Calculated properties

BP (F-43m), tensile loading in the [100] direction, uniaxial stress state by DFT-PBEsol → true tensile stress (at 15% tensile strain) 44.4 GPa, true tensile stress (at 17.5% tensile strain) 50.4 GPa, true tensile stress (at 20% tensile strain) 55.7 GPa, true tensile stress (at 22.5% tensile strain) 60.4 GPa, true tensile stress (at 25% tensile strain) 64.5 GPa, true tensile stress (at 27.5% tensile strain) 67.3 GPa
PtSi (Pnma), structure type MnP, lattice parameters b < a < c, [010] tensile test under uniaxial stress conditions by DFT-PBEsol (remark: in r2SCAN the structure is unstable, or nearly so, even before it's strained) → true tensile stress (at 14.2% tensile strain) 17.6 GPa, true tensile stress (at 15% tensile strain) 17.6 GPa, true tensile stress (at 15.6% tensile strain) 17.4 GPa, true tensile stress (at 16.2% tensile strain) 16.9 GPa, true tensile stress (at 17.5% tensile strain) 14.8 GPa
AlAs (F-43m), under uniaxial strain perpendicular to (110), in-plane lattice parameters fixed by DFT-PBEsol → true tensile stress (at 18% tensile strain) 14.6 GPa, true tensile stress (at 21% tensile strain) 15.4 GPa, true tensile stress (at 24% tensile strain) 15.9 GPa, true tensile stress (at 27% tensile strain) 16.0 GPa, true tensile stress (at 30% tensile strain) 15.9 GPa, true tensile stress (at 33% tensile strain) 15.6 GPa
Si<sub>2</sub>Zr (Cmcm), C49 structure, axes c < a < b, in tension along [001], other stresses relaxed by RPBE (remark: past the first instability in r2SCAN) → true tensile stress (at 10% tensile strain) 15.9 GPa, true tensile stress (at 12.5% tensile strain) 18.0 GPa, true tensile stress (at 15% tensile strain) 20.2 GPa, true tensile stress (at 17.5% tensile strain) 22.2 GPa, true tensile stress (at 20% tensile strain) 23.6 GPa, true tensile stress (at 22.5% tensile strain) 24.5 GPa
Ru (P6<sub>3</sub>/mmc), ordered alloy formed by replacing 1 out of every 16 Ru atoms with Pd, charge-neutral Ru<sub>15</sub>Pd cell with P-6m2 symmetry, under [0001] uniaxial tensile stress, remaining stresses zero by DFT-PBEsol → true tensile stress (at 1% tensile strain) 5.67 GPa, true tensile stress (at 2.5% tensile strain) 13.6 GPa, true tensile stress (at 5% tensile strain) 25.1 GPa, true tensile stress (at 7.5% tensile strain) 34.2 GPa, true tensile stress (at 8.8% tensile strain) 36.9 GPa, true tensile stress (at 9.4% tensile strain) 37.9 GPa
Au (Fm-3m), in tension along [111], other stresses relaxed by DFT-PBEsol (remark: past the first instability in r2SCAN) → true tensile stress (at 5% tensile strain) 4.77 GPa
Al<sub>3</sub>Sc (Pm-3m), L12 structure, confined uniaxial strain perpendicular to (100), laterally clamped cell by DFT-r2SCAN (remark: past the first instability in r2SCAN) → true tensile stress (at 15% tensile strain) 16.6 GPa, true tensile stress (at 18% tensile strain) 17.4 GPa, true tensile stress (at 21% tensile strain) 18.1 GPa, true tensile stress (at 24% tensile strain) 18.7 GPa, true tensile stress (at 27% tensile strain) 19.1 GPa, true tensile stress (at 30% tensile strain) 19.2 GPa
Cu (Fm-3m), ordered alloy formed by replacing 1 out of every 16 Cu atoms with Se, neutral Cu<sub>15</sub>Se cell of space group Im-3m, uniaxial tension along [110], other stress components relaxed by DFT-r2SCAN → true tensile stress (at 8.8% tensile strain) 4.29 GPa, true tensile stress (at 9.4% tensile strain) 4.19 GPa, true tensile stress (at 10% tensile strain) 4.10 GPa
HfS<sub>2</sub> (P-3m1), 1T polytype, uniaxial tension along [2-1-10], all other stress components relaxed by rev-vdW-DF2 (remark: past the first instability in r2SCAN+rVV10) → true tensile stress (at 15% tensile strain) 14.2 GPa, true tensile stress (at 17.5% tensile strain) 15.8 GPa, true tensile stress (at 20% tensile strain) 17.1 GPa, true tensile stress (at 22.5% tensile strain) 18.1 GPa, true tensile stress (at 23.8% tensile strain) 18.2 GPa, true tensile stress (at 24.4% tensile strain) 18.2 GPa
AlN (P6<sub>3</sub>mc), ordered alloy formed by replacing 1 out of every 8 N atoms with O, wurtzite, charge-neutral Al<sub>8</sub>N<sub>7</sub>O supercell, space group P1, uniaxial tension along [0001], other stresses relaxed by DFT-r2SCAN (remark: the cell distorts with no load, and only one orientation of that was followed; a metastable form, as the cell has a lower one with no load) → true tensile stress (at 1% tensile strain) 3.41 GPa, true tensile stress (at 2.5% tensile strain) 8.60 GPa, true tensile stress (at 5% tensile strain) 17.1 GPa, true tensile stress (at 7.5% tensile strain) 25.0 GPa, true tensile stress (at 10% tensile strain) 31.4 GPa, true tensile stress (at 12.5% tensile strain) 35.9 GPa
SiC (F-43m), under a constant hydrostatic pressure of 4 GPa, in tension along [100], other stresses relaxed, stress and strain counted from the hydrostatic state by DFT-PBEsol → true tensile stress (at 30% tensile strain) 96.2 GPa, true tensile stress (at 32.5% tensile strain) 97.9 GPa, true tensile stress (at 35% tensile strain) 97.3 GPa, true tensile stress (at 37.5% tensile strain) 94.8 GPa
CdSe (F-43m), tensile loading in the [100] direction, uniaxial stress state by DFT-r2SCAN (remark: past the first instability in r2SCAN) → true tensile stress (at 42.5% tensile strain) 18.3 GPa, true tensile stress (at 45% tensile strain) 18.7 GPa, true tensile stress (at 47.5% tensile strain) 18.9 GPa, true tensile stress (at 50% tensile strain) 18.7 GPa, true tensile stress (at 52.5% tensile strain) 17.6 GPa
NiSi (Pnma), MnP-type, b < a < c, uniaxial strain perpendicular to (001), transverse lattice vectors fixed by DFT-r2SCAN (remark: the structure may change to another form before the highest stress; not well converged with the k-mesh, so an early peak may not be real; past the first instability in r2SCAN) → true tensile stress (at 30% tensile strain) 29.2 GPa, true tensile stress (at 33% tensile strain) 29.5 GPa, true tensile stress (at 34.5% tensile strain) 29.1 GPa, true tensile stress (at 36% tensile strain) 13.4 GPa